DFT results

Calculations on CsKH2Cl4 [I422] with HSE06 yield a ρ_calc of 2.317 g/cm³, an average distance from each atom to its closest neighbor of 2.037 Å, a lattice parameter a of 7.237 Å, a c-axis lattice parameter of 8.643 Å and a mean distance between the Cl site and its first-shell neighbors of 1.551 Å.
With PBEsol, we obtain for ordered Al0.5Ga1.5Sn2O7 [P1] a ρ_calc of 5.243 g/cm³, an average distance from each atom to its closest neighbor of 1.888 Å, a lattice parameter a of 5.399 Å, a cell parameter along the b axis of 5.449 Å, a c-axis lattice parameter of 10.56 Å and an average Sn-site bond length (4 nearest neighbors) of 1.999 Å.
With PBEsol, we obtain for intermetallic CrRu5 [Cmmm] a ρ_calc of 11.79 g/cm³, an average distance from each atom to its closest neighbor of 2.631 Å, a lattice parameter a of 3.740 Å, a cell parameter along the b axis of 11.23 Å, a c-axis lattice parameter of 3.738 Å and an average Ru-site bond length (12 nearest neighbors) of 2.647 Å.
With HSE06, we obtain for ordered Cs2Rb0.5K0.5P [P-6m2] a ρ_calc of 3.437 g/cm³, an average distance from each atom to its closest neighbor of 3.605 Å, a lattice parameter a of 5.943 Å, a c-axis lattice parameter of 11.34 Å and an average P-site bond length (11 nearest neighbors) of 3.760 Å.
With r2SCAN+rVV10, we obtain for TiSnTe4 [Cmc21] a ρ_calc of 6.154 g/cm³, an average distance from each atom to its closest neighbor of 2.804 Å, a lattice parameter a of 3.980 Å, a cell parameter along the b axis of 16.27 Å, a c-axis lattice parameter of 11.28 Å and an average Ti-site bond length (8 nearest neighbors) of 2.922 Å.
Calculations on CH4 [I-43m] (at 1 GPa) with HSE06+D3 (remark: doubtful: the pseudopotential, basis or grid may have caused an error) yield a ρ_calc of 0.666 g/cm³.
With r²SCAN, we obtain for intermetallic VWMoPd [P4mm] (P4mm configuration, 43% heteroatomic pairs) a ρ_calc of 12.17 g/cm³ and an average distance from each atom to its closest neighbor of 2.654 Å.
Calculations on sodium palladium bromide (Na2PdBr6) [R-3] with rev-vdW-DF2 yield a ρ_calc of 4.236 g/cm³, an average distance from each atom to its closest neighbor of 2.613 Å, a lattice parameter a of 7.086 Å, a c-axis lattice parameter of 17.09 Å and a mean distance between the Br site and its first-shell neighbors of 2.515 Å.
With r²SCAN, we obtain for strontium lead hafnium oxide (Sr3PbHf2O9) [P-3m1] a ρ_calc of 7.547 g/cm³, an average distance from each atom to its closest neighbor of 2.227 Å, a lattice parameter a of 5.860 Å, a c-axis lattice parameter of 7.183 Å and an average Hf-site bond length (6 nearest neighbors) of 2.048 Å.
With PBEsol, we obtain for La3Si2C2 [I4/mmm] a ρ_calc of 5.695 g/cm³, an average distance from each atom to its closest neighbor of 2.245 Å, a lattice parameter a of 3.820 Å, a c-axis lattice parameter of 19.86 Å and a mean distance between the La site and its first-shell neighbors of 3.237 Å.
With r²SCAN, we obtain for MgHf2Ni4Al [P312] a ρ_calc of 9.179 g/cm³, an average distance from each atom to its closest neighbor of 2.500 Å, a lattice parameter a of 7.130 Å and a c-axis lattice parameter of 7.926 Å.
Calculations on selenospinel CuRh2Se4 (-1.5% isotropic strain within the (100) plane) with r²SCAN yield a ρ_calc of 7.187 g/cm³, an average distance from each atom to its closest neighbor of 2.406 Å, a shortest Rh nearest-neighbour distance of 2.474 Å, a longest Rh–X distance (X = first-shell neighbor) of 2.484 Å and a relative change in the (100) interplanar spacing of 1.853 %.